{"compound": "(0001)-oriented β-Si3N4 with 6.0 NH2 and 6.0 NH surface species per nm²", "system": "band of the symmetric N-H stretch of hydrogen-bonded NH2 bonded to Hf and Si (one mode per cell) at the reacting site after the step N-H* + HfI4 → N-HfI3* + HI, 1.5 nm² cell", "method": "rev-vdW-DF2", "remark": "the product may have lower forms", "mean internuclear distance r of the bonds taking part in the stretch [angstrom]": 1.028}
{"compound": "gaseous AlClBr", "system": "name: bromochloroaluminium", "method": "binary-encounter-Bethe (BEB) theory on G0W0 levels//ωB97X-D3(BJ)", "remark": "not checked against measurements", "total electron-impact ionization cross section Q_ion(70 eV) [Å²]": 10.8, "total electron-impact ionization cross section Q_ion(100 eV) [Å²]": 9.99, "total electron-impact ionization cross section Q_ion(200 eV) [Å²]": 7.38, "total electron-impact ionization cross section Q_ion(500 eV) [Å²]": 4.09, "total electron-impact ionization cross section Q_ion(1000 eV) [Å²]": 2.42}
{"compound": "single hydrogen atom substituted into the molybdenum lattice 3.0 Å beneath the (100) face", "system": "H sits at the side of the vacancy, whose formation is included", "method": "r2SCAN+rVV10 on rescaled rev-vdW-DF2 geometries", "remark": "the same calculation in rev-vdW-DF2 missed its lab check on pure metals", "E_f(H_Mo) with μ_H = ½ E(H2, g) and μ_Mo from bulk Mo [eV]": 2.44, "energy change on moving the impurity to this site from an equivalent site 4.6 Å below the surface [eV]": -0.68}
{"compound": "bare AlN(10-10)", "system": "surface N atom (bonded to 3 Al, and to Zn of the adsorbate; level with the adsorbate-free surface's top heavy atom) beside the adsorbed product of the step ZnEt2 → ZnEt* + Et*, coverage 1.08 per nm²", "method": "PBEsol ΔSCF on r2SCAN+rVV10 geometries", "remark": "its lab check passed, but had no case like this; the product may have lower forms", "N 1s core-level binding energy (CLBE, from the surface's pre-adsorption vacuum level, aligned to one measured peak) [eV]": 401.40, "N 1s chemical shift referenced to the substrate's own N 1s line [eV]": 0.04}
{"compound": "polar orthorhombic hafnium dioxide", "space_group": "No. 29", "system": "complex of substitutional Si on the Hf site and substitutional Si on the Hf site, charge -1, spin 1/2, about C1 symmetry, nucleus: O with 3 Hf at 2.05 to 2.19 Å, 2.74 Å from the atom with the most spin", "method": "r2SCAN on HSE06 geometries", "remark": "this charge is never the stable one; the electron may be partly the host's own; in a test radical the isotropic part was over 25% off the all-electron value", "isotropic ¹⁷O HFCC [MHz]": -21.6, "¹⁷O anisotropic HFCC A_aniso (A∥ = A_iso + 2A_aniso) [MHz]": -3.25}
{"compound": "BCl3* on bixbyite In2O3(111) fluorinated to 10.1 F per nm²", "system": "coverage 0.56 per nm², intact", "method": "HSE06-D3//r2SCAN+rVV10", "remark": "not checked against measurements; one of several forms of this termination; a bond of the surface opens", "adsorption energy, defined as E(adsorbate/surface) − E(surface) − E(free adsorbate) [eV]": -1.70}
{"compound": "amorphous InGaZnO4 with a low mass density of 5.53 g cm⁻³", "system": "O atom (bonded to 2 In and 1 Ga; 3.53 Å from the defect) at an O vacancy holding one H (charge -1; as H on metal; the missing O was bonded to 3 In and 1 Zn; nearest metals Zn at 2.1 Å, In at 2.3 Å, In at 2.5 Å, In at 2.5 Å and In at 2.8 Å)", "method": "r2SCAN", "remark": "such values missed their lab check; a learned potential made the glass; it may ionize in a larger cell; metals trap two of the electrons, and in HSE06 such forms are almost never as stable as charge +1", "¹⁷O quadrupole coupling C_Q (eQV_zz/h) [MHz]": 4.73, "electric field gradient asymmetry parameter": 0.46}
{"compound": "amorphous In-Ga-Zn oxide (In:Ga:Zn = 3:2:1)", "system": "O atom (bonded to 1 In, 1 Ga and 2 Zn; 2.67 Å from the defect) at interstitial H (charge -1; as H on metal; nearest metals Ga at 1.6 Å, In at 2.3 Å, Zn at 2.7 Å, In at 2.8 Å and In at 3.3 Å)", "method": "r2SCAN", "remark": "not checked against measurements; a learned potential made the glass; usually not the lowest form at this charge; without the cell's charged background, about 0.2 eV higher per unit of positive charge; with the core hole its sign may differ", "initial-state O 1s binding energy relative to the average for oxygen in the defect-free film [eV]": 0.13, "initial-state ΔBE(O 1s) vs. the same atom without the defect [eV]": -0.09}
{"compound": "bilayer of MoSSe (S-Mo-Se from the bottom) on MoSSe (Se-Mo-S from the bottom) with its upper layer shifted 1/6 of the cell's long diagonal from AbA AbA stacking", "system": "at +2% biaxial strain, sites lettered from the bottom, anions in capitals, AbA BcB is at 1/3", "method": "r2SCAN+rVV10", "remark": "not checked against measurements", "total energy relative to the AbA BcB configuration [meV per unit cell]": 51.33, "interlayer gap Δz between the interfacial atomic planes [angstrom]": 3.419, "dipole potential step (upper vacuum relative to lower vacuum) [mV]": -11.6}
{"compound": "bare buckled-dimer Si(100), p(2×2) cell, following HCl adsorption to 5.1 × 10¹⁴ molecules cm⁻²", "system": "removal of one surface atom as SiCl2(g), 1.18 nm² cell", "method": "rev-vdW-DF2//r2SCAN+rVV10", "remark": "not checked against measurements; a rebuilt layer, which a real surface needn't reach; an upper bound", "minimum removal energy over the sites sampled, any ligands coming from the surface [eV]": 1.84}
{"compound": "amorphous In-Ga-Zn-O (In:Ga:Zn = 1:4:1)", "system": "Ga atom (bonded to 4 O; 3.34 Å from the defect) at interstitial H (charge -1; as H on metal; nearest metals Ga at 1.7 Å, Zn at 1.9 Å, Zn at 2.6 Å, Ga at 3.1 Å and Ga at 3.3 Å)", "method": "LAK on r2SCAN geometries", "remark": "such values missed their lab check; a learned potential made the glass; usually not the lowest form at this charge", "⁷¹Ga C_Q [MHz]": 10.4}
{"compound": "a shorted capacitor of polar (Pca21) ZrO2 (001) between Mo(110) electrodes", "system": "8 cation planes thick, bcc Mo strained to fit the film, abrupt single-domain model, polarization counted from cubic fluorite, with 1/2 F added for each outermost cation at its top interface, polarized toward the top interface", "method": "r2SCAN+rVV10", "remark": "the same calculation in HSE06 missed its lab check", "Schottky barrier for electrons Φ_Bn (P away from the contact) [eV]": 1.41, "electron Schottky barrier height with polarization pointing toward the interface [eV]": 1.54, "hole Schottky barrier height with polarization pointing away from the interface [eV]": 2.99, "Schottky barrier for holes Φ_Bp (P toward the contact) [eV]": 2.86}
{"compound": "wurtzite GaN", "space_group": "P63mc", "system": "Sc on Ga's site next to interstitial N, net spin 1 μB at charge 0 and 0 μB at charge -1", "method": "DD-r2SCAN", "charge-state transition level (0/−) referenced to the VBM [eV]": 2.66, "charge-state transition level (0/−) under the CBM [eV]": 1.03}
{"compound": "sapphire (aluminium oxide)", "system": "substitutional Rh on the Al site, charge -2, spin 1, about C3 symmetry, nucleus: Al with 6 O at 1.91 to 1.93 Å, 2.66 Å from the atom with the most spin", "method": "r2SCAN on HSE06 geometries", "remark": "the isotropic part lacks core polarization", "isotropic ²⁷Al HFCC [MHz]": -2.83, "²⁷Al dipolar hyperfine coupling b (A_∥ = a_iso + 2b) [MHz]": 0.78}
{"compound": "Sn_2 on Ru(0001) with 1 ML of H in fcc hollows", "system": "unreacted with the surface", "method": "PBEsol", "remark": "the same calculation in r2SCAN+rVV10 missed its lab check; the heaped form may be barely stable, or a saddle", "energy change on going from the flat-lying to the heaped or upright form [eV]": 2.70}
{"compound": "V_O + 2H defect close to the Al2O3/GaN(0001) interface", "system": "2.7 Å into the amorphous Al2O3 from interface 1, the Ga face, (0001), of GaN against Al2O3", "method": "HSE06", "remark": "one site in one model", "net spin moment of the cell at charge +1 [μ_B]": 1, "max. Hirshfeld spin per atom (H, q = +1) [μ_B]": 0.33}
{"compound": "amorphous InGaO_x (In/Ga = 3/1)", "system": "O atom (bonded to 4 In at 2.08 to 2.36 Å), defect-free, quenched sample 6", "method": "LAK on r2SCAN geometries", "remark": "such values missed their lab check; a learned potential made the glass", "¹⁷O quadrupole coupling C_Q (eQV_zz/h) [MHz]": 1.41}
{"compound": "Al(CH3)2Cl on Al/Ni-terminated NiAl(110) with 1.2 iPr-amd nm⁻² preadsorbed", "system": "1.64 nm² cell, iPr-amd: N,N'-diisopropylacetamidinate", "method": "RPBE//rev-vdW-DF2", "remark": "the same calculation in rev-vdW-DF2 missed its lab check on clean surfaces", "energy of adsorption (negative = exothermic) [eV]": 0.98}
{"compound": "VC (vanadium monocarbide)", "space_group": "No. 225", "system": "one O atom captured by the V monovacancy, O next to 5 V, host C displaced off the lattice sites", "method": "r2SCAN", "remark": "run without spin, though r2SCAN would give the crystal moments", "closest O-V contact [angstrom]": 2.06, "d(O–V_C) with the vacancy at the nearest ideal C site [angstrom]": 0.13, "O displacement from the center of the nearest V vacancy [angstrom]": 2.2}
{"compound": "Pt(111) (clean surface)", "system": "ordered monolayer of the amine C6H7N (R-NH2 → RNH2*, R = phenyl), 4.28 molecules per nm², 2 per cell", "method": "BEEF-vdW on rev-vdW-DF2 geometries", "remark": "not checked against measurements; not every molecule is bonded to the surface", "reaction energy per molecule relative to the uncoated surface and gas-phase molecules (negative = favorable) [eV]": -0.71}
{"compound": "Y/Mo-codoped ZrO2 in the antipolar Pbca phase, 6.25 cation% Y and 3.12 cation% Mo", "system": "stress-free, one quasi-random Zr29Y2MoO64 cell", "method": "r2SCAN+rVV10", "remark": "not checked against measurements", "total energy relative to the ferroelectric orthorhombic phase (Pca21) [meV per formula unit]": -13.3}
{"compound": "HfZrO4 (hafnium zirconate)", "space_group": "No. 7", "system": "complex of substitutional Sc on the Hf site and substitutional F on the O site, polar orthorhombic phase, Hf and Zr in alternate (001) planes, charge -1, spin 1/2, on the O site with 2 Hf and 1 Zr at a mean 2.11 Å, about C1 symmetry, nucleus: Hf with 7 O at 2.06 to 2.32 Å, 3.26 Å from the atom with the most spin", "method": "DD-PBE0 on HSE06 geometries", "net unpaired spin inside the atomic Voronoi polyhedron [electrons]": 0.082}
{"compound": "anatase-type TiO2–SnO2 superlattice with (100) stacking", "system": "2 and 1 cation planes in turn, stress-free, space group Imma, the ideal anatase cell's axes", "method": "PBEsol on r2SCAN+rVV10 geometries", "remark": "this method missed its lab check", "ε_∞ along a": 5.73, "optical dielectric constant along the b axis": 5.55, "clamped-ion dielectric constant in the c direction": 5.51}
{"compound": "amorphous InGaO_x (In/Ga = 1/2)", "system": "Ga atom (neighbours O at 1.81, 1.88 and 1.94 Å; H at 1.53 Å; nearest metal Ga at 3.04 Å; 1.53 Å from the defect) at an O vacancy holding two H (charge 0; as two H on metals; the missing O was bonded to 2 Ga; nearest metals Ga at 1.7 Å, Ga at 1.9 Å, Ga at 2.6 Å, In at 3.4 Å and In at 3.5 Å)", "method": "LAK on r2SCAN geometries", "remark": "such values missed their lab check; a learned potential made the glass; includes a lasting rearrangement of the glass", "⁷¹Ga C_Q [MHz]": -33.2, "electric field gradient asymmetry parameter": 0.75}
{"compound": "wurtzite-type AlN with zinc substituted on 16.7% and zirconium on 16.7% of the cation sites", "system": "(0001) film at +1% biaxial strain, one quasi-random Al32Zn8Zr8N48 cell, uniform polarization reversal through the layered hexagonal structure", "method": "LDA", "remark": "the same calculation in r2SCAN+rVV10 missed its lab check; real films switch at far lower fields", "intrinsic coercive field from max. dE/dP along the path, forward switching [MV/cm]": 21.4, "intrinsic switching field from the maximum slope of the energy path, backward [MV/cm]": 21.1}
{"compound": "otherwise uncovered (110) surface of InAs", "system": "reaction SiH3* → SiH2* + H* (decomposition of an adsorbed fragment; the group's H moves to a surface In atom that is two bonds from its site, and its Si atom bonds to a surface As atom that is bonded to its site) at two bonded surface atoms (In-SiH3 and As-H), 1.57 nm² cell", "method": "RPBE//r2SCAN+rVV10", "remark": "r2SCAN+rVV10 missed its lab check on barriers", "forward reaction barrier, E_a,fwd [eV]": 1.67, "reverse barrier height E_b,rev [eV]": 0.67}
{"compound": "hydroxylated w-ZnO(0001) with a bridging OH coverage of 5.6 nm⁻²", "system": "Cl atom (bonded to O and Zn of the surface; accepting an H bond from O) of reacted Cl2 (split into Cl (on Zn) and Cl (on O and Zn)), coverage 0.92 per nm²", "method": "r2SCAN ΔSCF on r2SCAN+rVV10 geometries", "remark": "its lab check passed, but had no case like this; the slab has an unscreened polarization field; the slab's own field lowers the top's lines by roughly 0.2 eV against the substrate's; other products may be lower; less sure, as electrons probably drifted into a level that the hole pulls down", "Cl 2p3/2 core-level binding energy (CLBE, from the surface's pre-adsorption vacuum level, aligned to one measured peak) [eV]": 203.93}
{"compound": "amorphous InGaO_x (In/Ga = 2/1)", "system": "12 non-hydroxyl O atoms (those within 4 Å of the defect) at interstitial H (charge +1; as a hydroxyl; nearest metals In at 2.5 Å, In at 2.6 Å, In at 2.8 Å, Ga at 2.9 Å and In at 3.0 Å)", "method": "r2SCAN", "remark": "not checked against measurements; a learned potential made the glass; includes a lasting rearrangement of the glass; without the cell's charged background, about 0.2 eV higher per unit of positive charge", "initial-state contribution to the mean oxygen 1s binding-energy shift from the same atoms in the absence of the defect [eV]": 0.02}
{"compound": "Cl-doped HfS2 (P3̅m1), 2.08% Cl_S, 6.2×10²⁰ cm⁻³", "system": "bulk layered crystal, periodic array of neutral dopants, at the undoped r2SCAN+rVV10 lattice, no spin-orbit coupling", "method": "LAK on r2SCAN+rVV10 geometries", "remark": "the same calculation in HSE06 missed its lab check", "calculated E_g(doped) − E_g(undoped), taken between host-like band edges [eV]": 0.035}
{"compound": "gas-phase silylation Ni(Me-amd)2 + SiH4 → Ni(Me-amd)(SiH3) + HMe-amd", "system": "HMe-amd: N,N'-dimethylacetamidine, Me-amd: N,N'-dimethylacetamidinate", "method": "PBE0-D3(BJ)//ωB97X-D3(BJ)", "remark": "not checked against measurements", "molar reaction enthalpy Δ_rH at T = 298 K [kJ/mol]": 98.3}
{"compound": "wurtzite Al0.67Sc0.33N(0001) film sandwiched between Ti-terminated TiN(111) electrodes under short-circuit conditions", "system": "8 cation planes thick, ordered alloy with zigzag chains of the rarer cation, rock-salt TiN strained to fit the film, abrupt single-domain model, with Pt in place of the metal of the electrode's first plane at its top interface, at the bottom electrode", "method": "PBEsol on r2SCAN+rVV10 geometries", "remark": "the same calculation in r2SCAN+rVV10 missed its lab check; the electrode is strained by up to 5.6%; an electrode reconstructed; includes any change in the interface's bonding", "electron barrier with polarization pointing away from the electrode minus that with it pointing toward the electrode [eV]": -0.90}
{"compound": "W(110) loaded with 14.2 F per nm², starting from the bare surface", "system": "one impact of a neutral 25 eV Ar atom, incident along the normal, aimed at a point 0.1 Å from the middle of the widest gap between the top atoms, on a line that passes 1.92 Å from F 1.6 Å above the top and 1.74 Å from F 1.2 Å above the top, slab at 0 K, at the moment of the greatest force on the projectile", "method": "r2SCAN", "remark": "not checked against measurements; one trajectory, not a mean", "PE vs. resting slab + distant projectile [eV]": 16.74}